Computed values

HSE06 ΔSCF on r2SCAN geometries predicts that Hf on Y's site next to a vacancy of O in cubic Y2O3 (Ia-3) (charge -1, on the Y site with 6 O at 2.25 to 2.33 Å, atom: O with 3 Y at 2.25 to 2.28 Å and 1 Hf at 2.39 Å, 2.4 Å from the defect) (remark: such values missed their lab check) has a ΔBE(O 1s) vs. defect-free bulk of -0.37 eV.
HSE06 ΔSCF on r2SCAN+rVV10 geometries gives a C atom (in C4H9O; bonded to 3 H and C; one of 3 alike) of reacted tBuOH (split into C4H9O (on Zr) and H (on O)) on clean monoclinic ZrO₂(-111) surface (0.75 nm⁻² coverage) (remark: not checked against measurements; other products may be lower) a core-level C 1s binding-energy shift (relative to C bonded to 3 H and C in gaseous tBuOH) of -0.86 eV.
r2SCAN meta-GGA gives a Pd_Ge center in Ge (defect charge -2, lattice constants taken from experiment) (remark: the ground state's spin is unsure) a mean Bader charge on the 3 Ge atoms in the lower-valued of 2 groups at 2.4 Å from the defect centre of 0.12 e, a Ge QTAIM charge (single atom, 2.4 Å from the defect centre, higher-valued of 2 site types there) of 0.20 e, a q_Bader(Ge) averaged over 2 atoms 3.8 Å from the defect center of -0.01 e, a q_Bader(Ge) averaged over 2 atoms 3.9 Å from the defect center of 0.00 e, a q_Bader(Ge) averaged over 5 atoms 4.0 Å from the defect center of -0.01 e and a q_Bader(Ge) averaged over 3 atoms 4.1 Å from the defect center of -0.02 e.
HSE06 ΔSCF on r2SCAN+rVV10 geometries gives an F atom (bonded to C; one of 4 alike) of intact adsorbed hexafluoroacetylacetone (enol) on clean AlN(10-10) surface (1.08 nm⁻² coverage) (remark: not checked against measurements; at best metastable, as a reacted form is lower) a core-level F 1s binding-energy shift (relative to F bonded to C in gaseous Hhfac, a weighted mean over 5 such atoms) of -0.47 eV.